At the PET-OMat-S (machine-learned potential) level, TaNbC (P3m1) (ε_biax = +1.5% in the (10-10) plane) shows an energy relative to the unstrained cell of 8.133 meV/atom and a mean in-plane stress, positive in tension of 5.864 GPa. According to GGA-PBE, Hf9Mo4Ni (P6_3/mmc) has a formation energy of -0.19 eV per atom.